Calculated properties

With r2SCAN+rVV10, we obtain for the reaction PH3(g) → PH2* + H* (dissociative adsorption) at two atoms of one trimer (bare As and bare As) on clean InAs(111)B-2×2 (1.92 nm² cell) a ZPE(TS) − ZPE(adsorbed state) of -0.09 eV, a change in the transition-state energy on including ZPE, versus separated reactants of -0.05 eV and a zero-point vibrational energy (ZPVE) correction to the adsorption energy of the reactant before it reacts of 0.04 eV.
With r2SCAN+rVV10, we obtain for the reaction AsH2C(CH3)3(g) + Cl* → AsHC(CH3)3* + HCl(g) (exchange with a surface group; the molecule's H atom bonds to the surface group's Cl atom, and the rest of the molecule stays on the surface) at a surface Ga atom on mixed-dimer GaP(001)-(2×4) surface, otherwise clean (with H bonded to a neighboring P, cell area 2.36 nm²) a ZPE contribution to E$_{a}$ (from the adsorbed state) of -0.10 eV, a vibrational zero-point contribution to the saddle-point energy relative to the reactants at infinite separation of -0.09 eV, a ΔZPE of adsorption prior to reaction of 0.01 eV and a ZPE correction to the reaction energy from separated reactants to separated products of -0.06 eV.
Calculations on the reaction PH2* → PH* + H* (decomposition of an adsorbed fragment; the group's H moves to a surface Al atom that is two bonds from its site, and its P atom bonds to a surface As atom that is three or more bonds from its site) at two bonded surface atoms (Al-PH2 and As-H) on (110) face of AlAs, otherwise bare (1.36 nm² surface cell) with r2SCAN+rVV10 yield a zero-point correction to the reaction barrier of -0.08 eV and a zero-point correction to the reaction energy of -0.03 eV.
Calculations on the reaction O-H* + O-Si(OH)3* → (O)2Si(OH)2* + H2O (condensation; following O-H* + SiCl4 → O-SiCl3* + HCl and then O-SiCl3* + H2O → O-SiCl2(OH)* + HCl and then O-SiCl2(OH)* + H2O → O-SiCl(OH)2* + HCl and then O-SiCl(OH)2* + H2O → O-Si(OH)3* + HCl; the grafted Si is bonded to one O of the surface) on a-SiO$_{2}$ surface with an areal OH density of 4.1 × 10¹⁴ cm⁻² (1.45 nm² surface cell) with r2SCAN+rVV10 (remark: one patch of a glass that a learned potential made) yield a zero-point correction to the reaction barrier of 0.02 eV and a ZPE change from reactants to separated products of -0.12 eV.